Computed values

HSE06 ΔSCF on r²SCAN+rVV10 geometries run on amorphous SiO2 with 4.1 Si-CH3 per nm², C atom (in C11H20O2; bonded to 4 C; one of 2 alike) of reacted 2,2,6,6-tetramethyl-3,5-heptanedione (enol) (turned into C12H23O2 (with CH3 from the slab, on Si)), coverage 0.34 per nm² (remark: its lab check passed, but had no case like this; one small patch, and a learned potential made the glass; other products may be lower) finished: C 1s XPS peak position on a binding-energy scale zeroed at the adsorbate-free surface's vacuum level and calibrated with one measured line = 289.80 eV